Within r²SCAN, Pt1 S4 Zr1 (space group Imma, No. 74) is found to have a cell volume per atom of 21.6 Å³/atom.

Within PBEsol, the D022 TaGa3 (100) surface (slab thickness = 7.6 Å) is found to have a surface energy per unit area of 1.70 J m⁻².

ordered Sn0.5Si0.5SSe (space group C2, No. 5) was studied in PBE0@PBE, where its calculated band gap equals 3.27 eV.

Se2 Te2 Ti1 V1 (space group Pm, No. 6) was studied in SevenNet-l3i5 (machine-learned potential) (remark: doubtful: it includes the strain energy of another functional's geometry), where its formation energy equals -0.70 eV per atom.

C_N (site 2 of 2) in N3 Sc2 Y1 (space group Immm, No. 71) (dopant: C, 16.7%) was studied in vdW-DF2 (remark: doubtful), where its cell spin magnetic moment equals 0.192 Bohr magnetons and its max. atomic spin moment ms equals 0.089 Bohr magnetons.

Within PBE, a neutral S interstitial in MnS (space group R-3m) (28-atom cell) is found to have a cell spin magnetic moment of 0.000 Bohr magnetons and a max. atomic spin moment ms of 4.352 Bohr magnetons.

Within PBEsol, P_Ge (next to 4 Si) in Ge2 Si3 Sn1 (space group P3m1, No. 156) (at a (0001) biaxial strain of +1% (ordered structure's axes), site fraction 1/8) (remark: doubtful: the moment doesn't fit the electron count, so bands are partly filled on this k-mesh) is found to have a cell spin magnetic moment of 0.511 Bohr magnetons and a max. atomic spin moment ms of 0.023 Bohr magnetons.

Nb1 S1 Se1 (space group P-3m1, No. 164) was studied in PBEsol (remark: doubtful), where its DOS near EF (about ±0.4 eV) equals 0.704 states/eV per atom.

Within PBEsol, the (100) surface of RuCoAl (space group I4mm) (7.1 Å film) (remark: doubtful) is found to have a DOS near EF (about ±0.2 eV) of 1.016 states/eV per atom.

Within PBEsol, Pb1 S3 Se1 Sn3 (space group P4/mmm, No. 123) is found to have a cell volume per atom of 24.9 Å³/atom.

Cu4 Ge1 S8 Zn2 Zr1 (space group Amm2, No. 38) was studied in PET-MAD-S 1.6 (machine-learned potential), where its formation energy equals -0.78 eV per atom.

The (111) surface of vacancy-ordered double perovskite K2PtBr6 (space group Fm-3m) (12.2 Å film) was studied in HSE06@PBE, where its E_vac − E_CBM equals 4.75 eV.